First-principles data

Calculations on Fe diffusion along the Σ7 (321)[-111] symmetric tilt grain boundary in fcc Al with DFT (r2SCAN) (remark: this method missed its lab check) yield an energy barrier for Fe interstitial or interstitialcy migration along [1̄11] of 1.58 eV and an energy barrier for Fe interstitial or interstitialcy migration along [14̄5] of 1.58 eV.